Formula & Case & Method & Remark & Result \\
\hline
surface-fluorinated (-111)-oriented monoclinic HfO$_{2}$ (fluorine areal density 18.3 nm⁻²) & F atom (bonded to C; one of 2 alike) of intact adsorbed CHF3, coverage 0.76 × 10¹⁴ cm⁻² & HSE06 ΔSCF on r2SCAN+rVV10 geometries & not checked against measurements; the surface is metastable, as it has a lower form & F 1s BE shift (reference: F attached to C in CHF$_{3}$ vapor) -0.13 eV \\
reaction ScCp2Cl* → Sc(cyclo[CCHCHCHCH])CpCl* + H* on Al/Sc-terminated Al3Sc(111) precovered with 10.3 Sc per nm² & surface cell area 2.03 nm² & rev-vdW-DF2 & this method missed its lab check on clean surfaces' barriers; the surface itself rearranges; it binds differently on the clean surface & ΔΔE_TS (covered − clean, each vs. gas phase) -2.37 eV \\